Computed values

With HSE06 on r2SCAN+rVV10 geometries, we obtain for tetragonal (P42/nmc) ZrO2 with Al on 6.25% of the cation sites, Ga on 6.25% of the cation sites and compensating vacancies on 3.12% of the O sites (stress-free, one quasi-random Zr28Al2Ga2O62 cell) (remark: the same calculation in r2SCAN+rVV10 missed its lab check; the polar phase is strongly distorted; the tetragonal cell is distorted, and is tetragonal only on average) an energy relative to the polar orthorhombic Pca2_1 phase of -18.2 meV per formula unit.

Calculations on antipolar orthorhombic Pbca Hf0.5Zr0.5O2 with a lutetium cation fraction of 12.5% and a compensating oxygen-vacancy concentration of 3.12% of O sites (stress-free, Hf14Zr14Lu4O62 SQS supercell, one configuration) with HSE06 on r2SCAN+rVV10 geometries (remark: not checked against measurements) yield an energy relative to the polar orthorhombic Pca2_1 phase of 1.4 meV per formula unit.

Calculations on tetragonal (P42/nmc) ZrO2 with Al on 6.25% of the cation sites and compensating vacancies on 1.56% of the O sites (stress-free, one quasi-random Zr30Al2O63 cell) with r²SCAN (remark: the same calculation in r2SCAN+rVV10 missed its lab check) yield an energy relative to the polar orthorhombic Pca2_1 phase of 1.7 meV per formula unit.

With HSE06 on r2SCAN+rVV10 geometries, we obtain for HfO2 with the monoclinic P21/c structure, Ni acceptors on 9.38% of the cation sublattice, O-site vacancies (4.69%) providing charge compensation (stress-free, Hf29Ni3O61 SQS supercell, one configuration) (remark: not checked against measurements) an energy relative to the polar orthorhombic Pca2_1 phase of -56.4 meV per formula unit.

With PBEsol, we obtain for the tetragonal (P42/nmc) phase of HfO2 with cation-site Y on 3.12% of cation sites and anion-site F on 1.56% of anion sites (stress-free, Hf31YO63F SQS supercell, one configuration) (remark: the same calculation in r2SCAN+rVV10 missed its lab check) an energy relative to the polar orthorhombic Pca2_1 phase of 72.8 meV per formula unit.

With PBEsol, we obtain for P21/c monoclinic HfO2 with cation-site Sc (12.5%) and anion-site F (6.25%) (stress-free, Hf28Sc4O60F4 SQS supercell, one configuration) (remark: not checked against measurements) an energy relative to the polar orthorhombic Pca2_1 phase of -59.1 meV per formula unit.

Calculations on antipolar orthorhombic (Pbca) ZrO2 with Si on 3.12% of the cation sites (stress-free, one quasi-random Zr31SiO64 cell) with LDA (remark: not checked against measurements) yield an energy relative to the polar orthorhombic Pca2_1 phase of -1.2 meV per formula unit.

Calculations on tetragonal (P42/nmc) Hf0.5Zr0.5O2 co-doped with Y on 6.25% and Ga on 6.25% of the cation sites, with compensating vacancies on 3.12% of the O sites (stress-free, Hf14Zr14Y2Ga2O62 SQS supercell, one configuration) with r2SCAN+rVV10 (remark: this method missed its lab check) yield an energy relative to the polar orthorhombic Pca2_1 phase of -25.2 meV per formula unit.